Computed values

| crystal | theory | remark | result |
|---|---|---|---|
| YScO3/LaAlxSc1−xO3 (x = 0.75) interface on a (001) YScO3 substrate | a dielectric-dependent hybrid+SOC | this method failed a lab check: barrier for electrons | electron barrier from the first layer into the second -0.654 eV |
| K0.5Ag0.5Ta0.5Nb0.5O3/BaxPb1−xTiO3 (x = 0.5) interface on a (001) KTaO3 substrate | a dielectric-dependent hybrid+SOC | this method failed a lab check: barrier for electrons | electron barrier from the first layer into the second 0.042 eV |
| CdSe/AlxGa1−xSb (x = 0.3125) interface on a (110) GaSb substrate | HSE06+SOC | this method failed a lab check: barrier for electrons | electron barrier from the first layer into the second 1.001 eV |
| In0.0625Al0.4375Ga0.5N/AlxGa1−xN (x = 0.5625) interface on a (0001) GaN substrate | HSE06+SOC | - | electron barrier from the first layer into the second 0.354 eV; theoretical first layer's gap 3.827 eV; theoretical second layer's gap 4.217 eV |
| BaSnO3/Sr0.5Pb0.5Zr0.25Sn0.75O3 interface on a (001) Sr0.5Pb0.5Zr0.25Sn0.75O3 substrate | a dielectric-dependent hybrid+SOC | this method failed a lab check: barrier for electrons | electron barrier from the first layer into the second 2.055 eV |
| CaSnO3/BaxPb1−xTiO3 (x = 0.5) interface on a (001) GdScO3 substrate | a dielectric-dependent hybrid+SOC | this method failed a lab check: barrier for electrons | electron barrier from the first layer into the second -0.694 eV |
| In0.0625Ga0.9375As0.625P0.375/AlxGa1−xAs (x = 0.125) interface on a (001) GaAs substrate | HSE06+SOC | - | electron barrier from the first layer into the second -0.051 eV; hole barrier from the first layer into the second -0.055 eV; theoretical first layer's gap 1.545 eV; theoretical second layer's gap 1.439 eV |
| In0.25Al0.75As0.5625P0.4375/InP on InP(001) | HSE06+SOC | - | electron barrier from the first layer into the second -0.346 eV; hole barrier from the first layer into the second 0.062 eV; theoretical first layer's gap 1.669 eV; theoretical second layer's gap 1.384 eV |
| InxGa1−xP (x = 0.5625)/AlxGa1−xAs (x = 0.0625) interface on a (001) In0.5625Ga0.4375P substrate | HSE06+SOC | - | electron barrier from the first layer into the second -0.087 eV; hole barrier from the first layer into the second -0.442 eV; theoretical first layer's gap 1.816 eV; theoretical second layer's gap 1.287 eV |
| InAs1−xPx (x = 0.6875)/In0.8125Al0.1875As0.875P0.125 interface on a (001) InP substrate | HSE06+SOC | - | electron barrier from the first layer into the second -0.005 eV; hole barrier from the first layer into the second -0.150 eV; theoretical first layer's gap 1.020 eV; theoretical second layer's gap 0.865 eV |
| In0.0625Al0.625Ga0.3125N/GaN interface on a (0001) ZnO substrate | HSE06+SOC | - | electron barrier from the first layer into the second -0.533 eV; theoretical first layer's gap 3.950 eV; theoretical second layer's gap 3.036 eV |
| AlxGa1−xP (x = 0.5)/GaAs1−xPx (x = 0.625) interface on a (001) AlP substrate | HSE06+SOC | - | electron barrier from the first layer into the second 0.314 eV; hole barrier from the first layer into the second -0.576 eV; theoretical first layer's gap 2.211 eV; theoretical second layer's gap 1.949 eV |
| AlxGa1−xP (x = 0.4375)/In0.25Al0.3125Ga0.4375P interface on a (001) Al0.4375Ga0.5625P substrate | HSE06+SOC | - | electron barrier from the first layer into the second 0.003 eV; hole barrier from the first layer into the second -0.215 eV; theoretical first layer's gap 2.235 eV; theoretical second layer's gap 2.023 eV |
| BiAlxLu1−xO3 (x = 0.5)/KTaxNb1−xO3 (x = 0.5) interface on a (001) SrTiO3 substrate | a dielectric-dependent hybrid+SOC | this method failed a lab check: barrier for electrons | electron barrier from the first layer into the second -0.501 eV |
| β-Al0.25Ga1.75O3/β-Al1.25In0.25Ga0.5O3 on β-Al0.25Ga1.75O3(−201) | a dielectric-dependent hybrid+SOC | - | electron barrier from the first layer into the second 0.602 eV; theoretical first layer's gap 5.306 eV; theoretical second layer's gap 5.991 eV |
| AlAs1−xPx (x = 0.875)/In0.125Ga0.875P0.9375Sb0.0625 interface on a (001) AlAs0.125P0.875 substrate | HSE06+SOC | - | electron barrier from the first layer into the second 0.517 eV; hole barrier from the first layer into the second -0.775 eV; theoretical first layer's gap 2.169 eV; theoretical second layer's gap 1.910 eV |